First-principles data

- otherwise bare Si(001)-2×1 with a single-atomic-layer Ge termination, reaction SiHCl* → SiCl* + H* (decomposition of an adsorbed fragment; the group's H moves to a surface Ge atom that is bonded to its site) bridging neighbouring atoms of two dimers in one row (Ge and Ge), 2.36 nm² cell: transition-state theory on rev-vdW-DF2//r2SCAN+rVV10 (remark: r2SCAN+rVV10 missed its lab check on barriers; a state with two lone dangling bonds may have a lower, spin-polarized form) log10 of the rate constant in s⁻¹ from the start of the path at 400 °C 7.0, log10 of the rate constant in s⁻¹ from the start of the path at 600 °C 8.5, log10 of the rate constant in s⁻¹ from the start of the path at 800 °C 9.4, log10 of the rate constant in s⁻¹ from the start of the path at 1000 °C 10.1
- Si(111), with one Br on each top Si atom, etch step (*Si)2SiBr2 → the surface without it + SiBr2(g) (SiBr2 leaving; once the site has reacted with 1 HBr), 1.15 nm² cell: transition-state theory on HSE06-D3(BJ)//r2SCAN+rVV10 (remark: r2SCAN+rVV10 missed its lab check on barriers; includes the strain of a crowded layer; other bonds change too) log10 of the barrier-crossing rate constant in s⁻¹ at 25 °C -4.4, log10 of the barrier-crossing rate constant in s⁻¹ at 250 °C 3.4, log10 of the barrier-crossing rate constant in s⁻¹ at 600 °C 7.6